{"compound": "δ-tantalum mononitride", "space_group": "Fm3̄m", "system": "single tin impurity atom", "method": "r²SCAN", "remark": "it replaces Ta", "heat of solution at saturation [eV]": 3.29, "change of volume [Å³ per solute atom]": 8.9}
{"compound": "Mg4ZnO5", "space_group": "C2/m", "method": "r2SCAN with HSE06 band edges", "remark": "only lower bounds", "p type limit above valence band [eV]": 0.33, "n type limit below conduction band [eV]": 1.29}
{"compound": "eulytite (bismuth orthosilicate)", "system": "neutral O vacancy defect, O-rich", "method": "r²SCAN", "formation energy [eV]": 4.96}
{"compound": "Fe₁₇Y₂C₃", "space_group": "R3̄m", "method": "r²SCAN", "calculated band gap [eV]": 0.00}
{"compound": "zinc(II) oxide (ZnO)", "system": "O vacancy defect paired with an O vacancy defect", "method": "HSE06", "remark": "v_O–v_O(+4) may not be converged; shallow levels aren't counted", "highest stable charge [e]": 4}
{"compound": "monoclinic lanthanum niobate", "system": "La-on-Nb antisite defect", "method": "HSE06", "remark": "further charges may be stable", "transition level above valence band (+2/0) [eV]": 1.11, "transition level below conduction band (+2/0) [eV]": 4.26, "transition level above valence band (0/-2) [eV]": 1.18, "transition level below conduction band (0/-2) [eV]": 4.19}
{"compound": "(0001) SnGe surface", "space_group": "P6₃mc", "system": "outermost layer Ge, subsurface Sn and, on the other side, outermost layer Sn, subsurface Ge", "method": "r²SCAN", "mean surface energy [J/m²]": 1.05, "mean tensile surface stress averaged over directions [N/m]": -0.2}
{"compound": "Cu₂HgSiSe₂S₂", "space_group": "Pmn2₁", "system": "substitutionally disordered alloy", "method": "r²SCAN", "formation energy [eV per atom]": -0.42}
{"compound": "(010) Cu₂CsBr₃ surface", "space_group": "Cmcm", "system": "outermost layer Cs, subsurface Br, from the bulk band edges", "method": "HSE06", "ionization energy [eV]": 5.35}
{"compound": "Sc₃YO₆", "space_group": "P2₁/m", "system": "Mg dopant on a Sc site, site 2e at 0.45 0.25 0.33", "method": "r2SCAN with HSE06 band edges", "transition level above valence band (0/-1) [eV]": 0.63, "transition level below conduction band (0/-1) [eV]": 3.64}
{"compound": "TeSO₄", "space_group": "Ima2", "system": "O vacancy defect, site 8c at 0.07 0.64 0.5, in the growth that favours it most", "method": "r2SCAN with HSE06 band edges", "remark": "By its imaginary polar vibration the perfect crystal would distort at 0 K, and these numbers are for the undistorted form", "formation energy with Fermi level in mid gap [eV]": 1.01}
{"compound": "Mg3Te2Se", "space_group": "Cc", "system": "interstitial Se", "method": "r2SCAN+rVV10 with HSE06 band edges", "emission width at 300 K (hole capture at charge -2) [eV]": 0.42}